| crystal | case | theory | remark | reactive adsorption energy from the gas (negative if exothermic) [eV] |
|---|---|---|---|---|
| InMe3 adsorbed on bare rutile SnO2(110) | coverage 0.78 per nm², reacted: split into InC2H6 (on O) and CH3 (on O), 1 In-C bond opened | rev-vdW-DF2//r²SCAN+rVV10 | not checked against measurements; electrons probably enter the slab's conduction band, so it's sensitive to the cell and method; depends on the slab's thickness | -3.52 |
| GaMe3 adsorbed on amorphous Al2O3 with 7.2 F per nm² | coverage 0.90 per nm², reacted: split into GaC2H6 (on F) and CH3 (on Al), 1 Ga-C bond opened | rev-vdW-DF2//r²SCAN+rVV10 | not checked against measurements; one small patch, and a learned potential made the glass; the surface is metastable, as it has a lower form; other products may be lower | -1.06 |
| Si2H6 on an otherwise clean Mo(110) surface | coverage 0.89 per nm², reacted: split into 2 × SiH3 (on Mo), 1 Si-Si bond opened | r²SCAN+rVV10 | this method missed its lab check; other products may be lower | -5.11 |
| adsorbed B2H6 on a bare monoclinic HfO2 (-111) surface | coverage 0.76 per nm², reacted: 1 of its B on 1 O, 3 of its H on 1 Hf, 1 of its B on 1 Hf, rearranged, and in the adsorbate 1 B-H bond opened | RPBE-D3//r²SCAN+rVV10 | not checked against measurements; other products may be lower | -1.41 |
| hexafluoroacetylacetone (enol) adsorbed on Si(111), with one H on each top Si atom | coverage 0.87 per nm², reacted: C5H3O2F6 (with H from the surface, on Si) | ωB97M-V//r²SCAN+rVV10 | not checked against measurements; other products may be lower | -1.86 |
| WF6/β-Si3N4(0001) (clean surface) | coverage 0.67 per nm², reacted: split into WF4 (on N and Si) and 2 × F (on Si), 2 W-F bonds opened | RPBE-D3//r²SCAN+rVV10 | not checked against measurements; the surface is metastable, as it has a lower form | -5.63 |
| HCl on AlN(0001) with F:top-Al = 3:4 | coverage 1.00 per nm², reacted: split into Cl (on Al) and H (on F), 1 Cl-H bond opened | r²SCAN+rVV10 | not checked against measurements; the slab has an unscreened polarization field; other products may be lower | -1.34 |
| B2H6 adsorbate on a clean RuAl(110) substrate | coverage 1.00 per nm², reacted: split into B2H4 (on Ru) and 2 × H (on Ru), 3 B-H bonds opened | RPBE | the same calculation in r2SCAN+rVV10 missed its lab check; other products may be lower | -2.16 |
| HBr adsorbed on bare Cu(111) | coverage 1.14 per nm², reacted: split into Br (on Cu) and H (on Cu), 1 Br-H bond opened | rev-vdW-DF2 | the same calculation in r2SCAN+rVV10 missed its lab check; other products may be lower | -1.61 |
| Sn(NMe2)4 adsorbed on Si0.5Ge0.5(100), with OH on each dimer's Si and H on its Ge, on alternate sides of the row | coverage 0.82 per nm², reacted: SnC8H26N4 (with H2 from the surface, on Ge) | r²SCAN+rVV10 | not checked against measurements; one random arrangement of the alloy; other products may be lower | -2.27 |
| Cl2 adsorbate on a clean GaN(10-10) substrate | coverage 1.01 per nm², reacted: split into Cl (on N) and Cl (on Ga), 1 Cl-Cl bond opened | HSE06-D3//r²SCAN+rVV10 | not checked against measurements; other products may be lower | -3.27 |
| AlHMe2 adsorbed on bare C54-TiSi2(001) | coverage 0.64 per nm², reacted: split into AlC2H6 (on Si and Ti) and H (on Si and Ti), 1 Al-H bond opened | r²SCAN+rVV10 | not checked against measurements; the thin slab distorts; counts from the monomer, though the vapour can be largely dimers; the surface is metastable, as it has a lower form; other products may be lower | -2.34 |
| AsH3 on an otherwise clean Rh(111) surface | coverage 1.01 per nm², reacted: split into As (on Rh) and 3 × H (on Rh), 3 As-H bonds opened | rev-vdW-DF2 | the same calculation in r2SCAN+rVV10 missed its lab check; other products may be lower | -4.10 |
| SF4 adsorbed on bare Ir(111) | coverage 0.98 per nm², reacted: split into SF3 (on Ir) and F (on Ir), 1 S-F bond opened | rev-vdW-DF2 | the same calculation in r2SCAN+rVV10 missed its lab check; other products may be lower | -1.04 |
| SiH4 adsorbed on bare WC(0001), ending in W | coverage 1.14 per nm², reacted: split into SiH3 (on W) and H (on W), 1 Si-H bond opened | rev-vdW-DF2 | the same calculation in r2SCAN+rVV10 missed its lab check; other products may be lower | -3.35 |
| InCl3 on an otherwise clean W(110) surface | coverage 0.88 per nm², reacted: split into In (on W) and 3 × Cl (on W), 3 In-Cl bonds opened | r²SCAN+rVV10 | this method missed its lab check; counts from the monomer, though the vapour can be largely dimers | -6.03 |